Relaxed structures from a DFT study of CHOH adsorbed on Ir(211) precovered with 1.6 (MeCp) per nm²

They can include metastable forms and reference structures, such as a clean host or a free molecule. Learned potentials proposed many of the starting structures, and made any amorphous part.

A slab (C19H23Ir120O), relaxed in rev-vdW-DF2 with the first 60 atoms held:
163
Lattice="13.643 0 0 -2.7286 13.3674 0 0 0 25" pbc="T T F"
Ir 6.822 0 6
Ir -0.273 1.337 6
Ir 6.276 2.674 6
Ir -0.819 4.01 6
Ir 5.73 5.347 6
Ir -1.364 6.684 6
Ir 5.184 8.02 6
Ir -1.91 9.357 6
Ir 4.639 10.694 6
Ir -2.456 12.031 6
Ir 2.183 0.446 6.788
Ir 8.732 1.782 6.788
Ir 1.637 3.119 6.788
Ir 8.186 4.456 6.788
Ir 1.091 5.792 6.788
Ir 7.64 7.129 6.788
Ir 0.546 8.466 6.788
Ir 7.094 9.803 6.788
Ir 0 11.139 6.788
Ir 6.549 12.476 6.788
Ir 11.187 0.891 7.575
Ir 4.093 2.228 7.575
Ir 10.642 3.565 7.575
Ir 3.547 4.901 7.575
Ir 10.096 6.238 7.575
Ir 3.002 7.575 7.575
Ir 9.55 8.912 7.575
Ir 2.456 10.248 7.575
Ir 9.004 11.585 7.575
Ir 1.91 12.922 7.575
Ir 0 0 8.363
Ir 6.549 1.337 8.363
Ir -0.546 2.674 8.363
Ir 6.003 4.01 8.363
Ir -1.091 5.347 8.363
Ir 5.457 6.684 8.363
Ir -1.637 8.02 8.363
Ir 4.912 9.357 8.363
Ir -2.183 10.694 8.363
Ir 4.366 12.031 8.363
Ir 9.004 0.446 9.151
Ir 1.91 1.782 9.151
Ir 8.459 3.119 9.151
Ir 1.364 4.456 9.151
Ir 7.913 5.792 9.151
Ir 0.819 7.129 9.151
Ir 7.367 8.466 9.151
Ir 0.273 9.803 9.151
Ir 6.822 11.139 9.151
Ir -0.273 12.476 9.151
Ir 4.366 0.891 9.938
Ir 10.914 2.228 9.938
Ir 3.82 3.565 9.938
Ir 10.369 4.901 9.938
Ir 3.274 6.238 9.938
Ir 9.823 7.575 9.938
Ir 2.729 8.912 9.938
Ir 9.277 10.248 9.938
Ir 2.183 11.585 9.938
Ir 8.732 12.922 9.938
Ir 13.34 1.329 10.721
Ir 6.25 2.668 10.713
Ir 12.796 4.018 10.717
Ir 5.705 5.351 10.721
Ir 12.26 6.682 10.724
Ir 5.162 8.016 10.727
Ir 11.708 9.348 10.731
Ir 4.616 10.685 10.725
Ir 11.16 12.02 10.716
Ir 4.07 13.361 10.713
Ir 2.148 0.437 11.457
Ir 8.702 1.774 11.454
Ir 1.605 3.123 11.46
Ir 8.153 4.457 11.456
Ir 1.064 5.798 11.482
Ir 7.619 7.137 11.475
Ir 0.529 8.45 11.48
Ir 7.079 9.789 11.478
Ir -0.021 11.125 11.455
Ir 6.524 12.461 11.457
Ir 4.094 2.234 12.25
Ir 1.919 12.912 12.243
Ir 11.186 0.888 12.294
Ir 10.645 3.549 12.276
Ir 3.56 4.923 12.282
Ir 10.105 6.257 12.281
Ir 3.005 7.572 12.29
Ir 9.552 8.919 12.288
Ir 2.469 10.228 12.292
Ir 9.007 11.586 12.321
Ir 6.532 1.333 13.126
Ir 13.089 2.679 13.097
Ir 5.994 4.009 13.122
Ir 12.542 5.351 13.144
Ir 5.461 6.687 13.126
Ir -1.631 8.027 13.129
Ir 4.918 9.355 13.13
Ir -2.179 10.7 13.132
Ir 4.354 12.028 13.141
Ir 10.913 13.354 13.104
Ir 8.938 0.446 13.752
Ir 1.855 1.76 13.778
Ir 8.431 3.115 13.777
Ir 1.345 4.414 13.768
Ir 7.883 5.752 13.761
Ir 0.241 9.838 13.767
Ir 6.782 11.162 13.763
Ir -0.298 12.479 13.785
Ir 0.765 7.117 13.912
Ir 7.309 8.449 13.911
Ir 3.731 3.477 14.546
Ir 10.264 4.873 14.492
Ir 2.081 11.619 14.5
Ir 4.269 0.882 14.56
Ir 10.842 2.251 14.586
Ir 3.2 6.181 14.553
Ir 9.741 7.511 14.56
Ir 2.645 8.931 14.563
Ir 9.197 10.241 14.557
Ir 8.651 12.935 14.591
H 0.87 1.619 15.803
H 6.388 2.728 15.78
C 4.534 2.312 16.063
C 0.983 7.146 16.093
C 7.512 8.49 16.087
C 2.07 6.155 16.382
C 8.593 7.49 16.384
C 1.617 8.474 16.394
C 8.154 9.814 16.377
H -0.016 6.939 16.493
H 6.51 8.311 16.492
C 10.581 0.077 16.551
C 10.295 1.542 16.555
O 5.787 2.581 16.551
C 9.558 9.619 16.639
C 12.614 1.236 16.698
C 11.569 2.224 16.663
H 1.847 5.146 16.734
H 8.361 6.483 16.735
C 3.312 6.833 16.67
C 9.836 8.167 16.671
C 3.022 8.286 16.651
C 9.289 13.29 16.656
C 0.406 1.511 16.832
H 1.035 9.318 16.766
H 7.568 10.654 16.75
H 9.348 1.946 16.913
H 3.86 2.153 16.924
H 7.12 12.726 16.919
H 11.718 3.25 17
H 5.428 6.595 17.044
H 9.813 12.41 17.026
H 11.925 8.112 17.168
H 3.662 9.007 17.162
H 10.211 10.323 17.16
H 0.95 0.685 17.312
H 0.605 2.463 17.345
H 11.101 6.536 17.303
H 4.461 5.152 17.383
C 4.462 6.249 17.439
C 10.987 7.617 17.461
H 4.403 6.551 18.5
H 10.831 7.802 18.54

A slab (C19H23Ir120O), relaxed in rev-vdW-DF2 with the first 60 atoms held:
163
Lattice="13.643 0 0 -2.7286 13.3674 0 0 0 25" pbc="T T F"
Ir 6.822 0 6
Ir -0.273 1.337 6
Ir 6.276 2.674 6
Ir -0.819 4.01 6
Ir 5.73 5.347 6
Ir -1.364 6.684 6
Ir 5.184 8.02 6
Ir -1.91 9.357 6
Ir 4.639 10.694 6
Ir -2.456 12.031 6
Ir 2.183 0.446 6.788
Ir 8.732 1.782 6.788
Ir 1.637 3.119 6.788
Ir 8.186 4.456 6.788
Ir 1.091 5.792 6.788
Ir 7.64 7.129 6.788
Ir 0.546 8.466 6.788
Ir 7.094 9.803 6.788
Ir 0 11.139 6.788
Ir 6.549 12.476 6.788
Ir 11.187 0.891 7.575
Ir 4.093 2.228 7.575
Ir 10.642 3.565 7.575
Ir 3.547 4.901 7.575
Ir 10.096 6.238 7.575
Ir 3.002 7.575 7.575
Ir 9.55 8.912 7.575
Ir 2.456 10.248 7.575
Ir 9.004 11.585 7.575
Ir 1.91 12.922 7.575
Ir 0 0 8.363
Ir 6.549 1.337 8.363
Ir -0.546 2.674 8.363
Ir 6.003 4.01 8.363
Ir -1.091 5.347 8.363
Ir 5.457 6.684 8.363
Ir -1.637 8.02 8.363
Ir 4.912 9.357 8.363
Ir -2.183 10.694 8.363
Ir 4.366 12.031 8.363
Ir 9.004 0.446 9.151
Ir 1.91 1.782 9.151
Ir 8.459 3.119 9.151
Ir 1.364 4.456 9.151
Ir 7.913 5.792 9.151
Ir 0.819 7.129 9.151
Ir 7.367 8.466 9.151
Ir 0.273 9.803 9.151
Ir 6.822 11.139 9.151
Ir -0.273 12.476 9.151
Ir 4.366 0.891 9.938
Ir 10.914 2.228 9.938
Ir 3.82 3.565 9.938
Ir 10.369 4.901 9.938
Ir 3.274 6.238 9.938
Ir 9.823 7.575 9.938
Ir 2.729 8.912 9.938
Ir 9.277 10.248 9.938
Ir 2.183 11.585 9.938
Ir 8.732 12.922 9.938
Ir 13.34 1.333 10.709
Ir 6.253 2.668 10.715
Ir 12.794 4.003 10.717
Ir 5.705 5.342 10.715
Ir 12.246 6.688 10.722
Ir 5.159 8.02 10.718
Ir 11.708 9.351 10.721
Ir 4.612 10.688 10.727
Ir 11.163 12.022 10.721
Ir 4.068 13.362 10.722
Ir 2.157 0.434 11.456
Ir 8.707 1.771 11.46
Ir 1.609 3.11 11.45
Ir 8.155 4.45 11.46
Ir 1.056 5.795 11.46
Ir 7.612 7.126 11.458
Ir 0.514 8.47 11.483
Ir 7.073 9.8 11.455
Ir -0.023 11.123 11.486
Ir 6.53 12.474 11.457
Ir 4.108 2.219 12.244
Ir 11.183 0.891 12.323
Ir 10.637 3.558 12.276
Ir 3.553 4.91 12.252
Ir 10.098 6.208 12.304
Ir 3.016 7.597 12.282
Ir 9.542 8.94 12.308
Ir 2.459 10.245 12.288
Ir 9.006 11.593 12.283
Ir 1.931 12.9 12.29
Ir 0.001 0.011 13.097
Ir 6.548 1.332 13.144
Ir -0.541 2.669 13.11
Ir 5.992 4.008 13.133
Ir 12.55 5.345 13.095
Ir 5.443 6.689 13.116
Ir 11.995 8.02 13.144
Ir 4.918 9.354 13.141
Ir -2.177 10.694 13.09
Ir 4.376 12.025 13.138
Ir 8.972 0.44 13.788
Ir 1.882 1.788 13.782
Ir 8.402 3.113 13.754
Ir 1.318 4.43 13.763
Ir 7.885 5.796 13.784
Ir 0.795 7.084 13.765
Ir 7.344 8.459 13.781
Ir 6.778 11.127 13.757
Ir -0.298 12.518 13.764
Ir 0.216 9.796 13.901
Ir 4.262 0.927 14.499
Ir 3.172 6.147 14.546
Ir 9.707 7.553 14.504
Ir 10.851 2.243 14.558
Ir 3.723 3.555 14.563
Ir 10.309 4.922 14.636
Ir 2.637 8.849 14.556
Ir 9.243 10.21 14.648
Ir 2.095 11.6 14.564
Ir 8.684 12.893 14.56
H 5.816 5.455 15.761
C 3.978 4.995 16.063
C 0.384 9.831 16.074
H -2.029 11.226 16.119
H -0.839 5.007 16.183
C 10.537 11.304 16.242
C 11.76 2.994 16.341
C 11.858 4.474 16.266
C 9.829 12.602 16.334
C 1.443 8.812 16.36
C 1.054 11.143 16.387
O 5.229 5.286 16.541
H -0.614 9.641 16.488
H 13.084 0.143 16.633
H 12.616 2.389 16.644
C 10.365 2.695 16.608
H 7.564 3.462 16.634
C 8.442 12.283 16.611
C 9.653 3.998 16.72
C 10.631 5.049 16.75
H 1.191 7.802 16.688
C 2.694 9.451 16.683
C 9.683 10.257 16.735
H 6.236 10.499 16.669
C 8.349 10.799 16.711
C 2.45 10.911 16.659
H 0.496 11.998 16.773
H 3.312 4.822 16.927
H 7.876 5.14 17.14
H 7.166 9.032 17.066
H 4.778 9.066 17.093
H 9.998 1.823 17.154
C 8.247 4.109 17.205
H 10.491 6.048 17.161
H 9.99 9.298 17.15
C 7.118 10.121 17.207
H 3.109 11.614 17.171
H 7.746 12.915 17.167
H 3.698 7.72 17.476
C 3.788 8.815 17.489
H 8.198 3.789 18.262
H 6.976 10.335 18.283
H 3.74 9.162 18.538

A slab (C19H23Ir120O), relaxed in rev-vdW-DF2 with the first 60 atoms held:
163
Lattice="13.643 0 0 -2.7286 13.3674 0 0 0 25" pbc="T T F"
Ir 6.822 0 6
Ir -0.273 1.337 6
Ir 6.276 2.674 6
Ir -0.819 4.01 6
Ir 5.73 5.347 6
Ir -1.364 6.684 6
Ir 5.184 8.02 6
Ir -1.91 9.357 6
Ir 4.639 10.694 6
Ir -2.456 12.031 6
Ir 2.183 0.446 6.788
Ir 8.732 1.782 6.788
Ir 1.637 3.119 6.788
Ir 8.186 4.456 6.788
Ir 1.091 5.792 6.788
Ir 7.64 7.129 6.788
Ir 0.546 8.466 6.788
Ir 7.094 9.803 6.788
Ir 0 11.139 6.788
Ir 6.549 12.476 6.788
Ir 11.187 0.891 7.575
Ir 4.093 2.228 7.575
Ir 10.642 3.565 7.575
Ir 3.547 4.901 7.575
Ir 10.096 6.238 7.575
Ir 3.002 7.575 7.575
Ir 9.55 8.912 7.575
Ir 2.456 10.248 7.575
Ir 9.004 11.585 7.575
Ir 1.91 12.922 7.575
Ir 0 0 8.363
Ir 6.549 1.337 8.363
Ir -0.546 2.674 8.363
Ir 6.003 4.01 8.363
Ir -1.091 5.347 8.363
Ir 5.457 6.684 8.363
Ir -1.637 8.02 8.363
Ir 4.912 9.357 8.363
Ir -2.183 10.694 8.363
Ir 4.366 12.031 8.363
Ir 9.004 0.446 9.151
Ir 1.91 1.782 9.151
Ir 8.459 3.119 9.151
Ir 1.364 4.456 9.151
Ir 7.913 5.792 9.151
Ir 0.819 7.129 9.151
Ir 7.367 8.466 9.151
Ir 0.273 9.803 9.151
Ir 6.822 11.139 9.151
Ir -0.273 12.476 9.151
Ir 4.366 0.891 9.938
Ir 10.914 2.228 9.938
Ir 3.82 3.565 9.938
Ir 10.369 4.901 9.938
Ir 3.274 6.238 9.938
Ir 9.823 7.575 9.938
Ir 2.729 8.912 9.938
Ir 9.277 10.248 9.938
Ir 2.183 11.585 9.938
Ir 8.732 12.922 9.938
Ir 13.341 1.331 10.72
Ir 6.249 2.667 10.713
Ir 12.796 4.011 10.711
Ir 5.705 5.352 10.716
Ir 12.255 6.685 10.725
Ir 5.165 8.017 10.723
Ir 11.713 9.353 10.728
Ir 4.614 10.686 10.73
Ir 11.162 12.015 10.724
Ir 4.069 13.36 10.717
Ir 2.153 0.429 11.46
Ir 8.701 1.771 11.453
Ir 1.603 3.114 11.456
Ir 8.15 4.455 11.456
Ir 1.059 5.795 11.457
Ir 7.611 7.136 11.479
Ir 0.525 8.473 11.48
Ir 7.08 9.79 11.479
Ir -0.016 11.125 11.479
Ir 6.534 12.462 11.455
Ir 3.556 4.913 12.243
Ir 11.187 0.885 12.296
Ir 4.096 2.224 12.25
Ir 10.641 3.548 12.271
Ir 10.105 6.251 12.275
Ir 3.009 7.599 12.29
Ir 9.553 8.916 12.286
Ir 2.457 10.251 12.289
Ir 9.011 11.583 12.331
Ir 1.927 12.904 12.283
Ir 6.538 1.33 13.125
Ir 13.09 2.683 13.097
Ir 5.989 4.005 13.12
Ir 12.542 5.341 13.142
Ir 5.447 6.687 13.14
Ir -1.632 8.024 13.125
Ir 4.917 9.363 13.132
Ir -2.175 10.691 13.132
Ir 4.368 12.03 13.133
Ir 10.912 13.36 13.101
Ir 8.945 0.443 13.754
Ir 1.851 1.781 13.778
Ir 8.431 3.113 13.776
Ir 1.338 4.444 13.783
Ir 7.878 5.747 13.757
Ir 0.799 7.082 13.767
Ir 6.789 11.159 13.768
Ir -0.304 12.508 13.77
Ir 7.31 8.445 13.911
Ir 0.218 9.793 13.915
Ir 4.253 0.941 14.549
Ir 10.266 4.868 14.486
Ir 3.187 6.167 14.498
Ir 9.742 7.502 14.547
Ir 10.841 2.249 14.588
Ir 3.723 3.539 14.559
Ir 2.652 8.859 14.562
Ir 9.2 10.23 14.568
Ir 2.098 11.61 14.555
Ir 8.661 12.932 14.595
H 0.888 1.602 15.793
H 6.396 2.715 15.77
C 4.537 2.333 16.062
C 7.528 8.451 16.092
C 0.425 9.845 16.091
C 8.603 7.446 16.372
C 1.525 8.866 16.394
C 8.18 9.769 16.393
C 1.042 11.183 16.379
O 5.792 2.591 16.544
H 6.528 8.255 16.495
H -0.575 9.647 16.496
C 10.602 0.072 16.558
C 10.308 1.535 16.56
C 9.585 9.562 16.643
C 2.447 11.017 16.646
C 12.63 1.243 16.696
C 11.579 2.225 16.662
H 8.365 6.434 16.708
C 9.855 8.105 16.661
C 2.754 9.57 16.674
H 0.447 12.026 16.731
C 9.313 13.293 16.657
C 0.419 1.529 16.825
H 1.312 7.861 16.765
H 7.605 10.609 16.785
H 9.361 1.935 16.922
H 3.859 2.207 16.925
H 7.149 12.716 16.934
H 11.725 3.252 16.996
H 11.968 7.852 17.047
H 9.843 12.415 17.022
H 4.851 9.547 17.129
H 10.241 10.259 17.169
H 3.078 11.75 17.153
H 0.963 0.722 17.336
H 0.616 2.5 17.3
H 4.052 7.961 17.3
H 10.984 6.41 17.354
C 10.997 7.506 17.43
C 3.926 9.043 17.447
H 10.93 7.786 18.497
H 3.79 9.239 18.526

A slab (C19H23Ir120O), relaxed in rev-vdW-DF2 with the first 60 atoms held:
163
Lattice="13.643 0 0 -2.7286 13.3674 0 0 0 25" pbc="T T F"
Ir 6.822 0 6
Ir -0.273 1.337 6
Ir 6.276 2.674 6
Ir -0.819 4.01 6
Ir 5.73 5.347 6
Ir -1.364 6.684 6
Ir 5.184 8.02 6
Ir -1.91 9.357 6
Ir 4.639 10.694 6
Ir -2.456 12.031 6
Ir 2.183 0.446 6.788
Ir 8.732 1.782 6.788
Ir 1.637 3.119 6.788
Ir 8.186 4.456 6.788
Ir 1.091 5.792 6.788
Ir 7.64 7.129 6.788
Ir 0.546 8.466 6.788
Ir 7.094 9.803 6.788
Ir 0 11.139 6.788
Ir 6.549 12.476 6.788
Ir 11.187 0.891 7.575
Ir 4.093 2.228 7.575
Ir 10.642 3.565 7.575
Ir 3.547 4.901 7.575
Ir 10.096 6.238 7.575
Ir 3.002 7.575 7.575
Ir 9.55 8.912 7.575
Ir 2.456 10.248 7.575
Ir 9.004 11.585 7.575
Ir 1.91 12.922 7.575
Ir 0 0 8.363
Ir 6.549 1.337 8.363
Ir -0.546 2.674 8.363
Ir 6.003 4.01 8.363
Ir -1.091 5.347 8.363
Ir 5.457 6.684 8.363
Ir -1.637 8.02 8.363
Ir 4.912 9.357 8.363
Ir -2.183 10.694 8.363
Ir 4.366 12.031 8.363
Ir 9.004 0.446 9.151
Ir 1.91 1.782 9.151
Ir 8.459 3.119 9.151
Ir 1.364 4.456 9.151
Ir 7.913 5.792 9.151
Ir 0.819 7.129 9.151
Ir 7.367 8.466 9.151
Ir 0.273 9.803 9.151
Ir 6.822 11.139 9.151
Ir -0.273 12.476 9.151
Ir 4.366 0.891 9.938
Ir 10.914 2.228 9.938
Ir 3.82 3.565 9.938
Ir 10.369 4.901 9.938
Ir 3.274 6.238 9.938
Ir 9.823 7.575 9.938
Ir 2.729 8.912 9.938
Ir 9.277 10.248 9.938
Ir 2.183 11.585 9.938
Ir 8.732 12.922 9.938
Ir 13.344 1.328 10.731
Ir 6.254 2.663 10.724
Ir 12.797 3.999 10.718
Ir 5.704 5.342 10.715
Ir 12.25 6.676 10.719
Ir 5.161 8.018 10.71
Ir 11.705 9.365 10.717
Ir 4.613 10.696 10.722
Ir 11.169 12.027 10.724
Ir 4.072 13.362 10.727
Ir 2.165 0.432 11.48
Ir 8.718 1.769 11.479
Ir 1.619 3.101 11.454
Ir 8.159 4.441 11.457
Ir 1.056 5.787 11.456
Ir 7.61 7.121 11.452
Ir 0.512 8.464 11.46
Ir 7.064 9.804 11.455
Ir -0.028 11.146 11.482
Ir 6.527 12.483 11.475
Ir 3.01 7.586 12.239
Ir 11.187 0.896 12.287
Ir 4.116 2.208 12.293
Ir 10.644 3.566 12.322
Ir 3.548 4.893 12.254
Ir 10.097 6.235 12.292
Ir 9.554 8.894 12.278
Ir 2.461 10.266 12.282
Ir 9.016 11.603 12.281
Ir 1.912 12.924 12.289
Ir 0.002 0.003 13.128
Ir 6.558 1.337 13.129
Ir -0.541 2.676 13.139
Ir 5.994 4.002 13.126
Ir 12.549 5.336 13.104
Ir 5.44 6.69 13.125
Ir 11.996 8.022 13.09
Ir 4.902 9.352 13.135
Ir 11.455 10.697 13.144
Ir 4.368 12.034 13.127
Ir 1.879 1.813 13.772
Ir 8.421 3.143 13.765
Ir 1.315 4.45 13.768
Ir 7.854 5.793 13.753
Ir 0.788 7.111 13.795
Ir 7.335 8.46 13.773
Ir 0.255 9.755 13.764
Ir 6.791 11.098 13.76
Ir 8.945 0.427 13.911
Ir -0.327 12.464 13.911
Ir 2.648 8.838 14.493
Ir 9.173 10.219 14.492
Ir 4.284 0.906 14.565
Ir 10.834 2.218 14.556
Ir 3.709 3.612 14.553
Ir 10.29 4.914 14.592
Ir 3.179 6.206 14.56
Ir 9.751 7.598 14.587
Ir 2.106 11.524 14.551
Ir 8.649 12.856 14.561
H 5.882 5.387 15.715
H -0.205 6.95 15.805
C 9.147 0.467 16.086
C 4.031 5.011 16.054
C -0.111 12.486 16.091
C 3.257 0.444 16.393
C 9.789 1.791 16.377
C 0.973 11.491 16.378
C 7.498 12.834 16.383
H 8.143 0.289 16.491
O 5.296 5.274 16.506
H -1.11 12.283 16.491
C 4.662 0.251 16.649
C 11.193 1.594 16.64
C 9.497 5.426 16.555
C 9.214 6.891 16.558
C 11.47 0.141 16.671
H 9.203 2.631 16.75
C 10.934 5.268 16.656
C 11.534 6.58 16.698
C 10.491 7.571 16.661
H 0.746 10.481 16.727
H 7.266 11.826 16.733
C 2.217 12.164 16.667
H 2.678 1.289 16.767
C -0.675 6.851 16.832
H 8.765 4.71 16.93
H 3.372 4.889 16.931
H 8.27 7.297 16.92
H 11.458 4.387 17.023
H 10.644 8.596 16.996
H 4.331 11.919 17.05
H 13.557 0.086 17.176
H 5.304 0.971 17.16
H 11.846 2.297 17.162
H -0.133 6.028 17.318
H -0.472 7.806 17.338
H 10.004 11.877 17.305
H 3.354 10.475 17.367
C 3.362 11.572 17.436
C 9.889 12.958 17.464
H 3.297 11.86 18.502
H 9.73 13.141 18.543
